Simulation summary

crystal & symmetry & case & functional & result \\
\hline
Ag2CaGeCl6 & #146 & - & DFT-LDA & directionally averaged hole effective mass (harmonic mean) 1.353 m_e \\
KNa2ZnH5 & #71 & -1% biaxial strain in the (001) plane & DFT (r2SCAN) & atomic volume 12.7 Å³/atom \\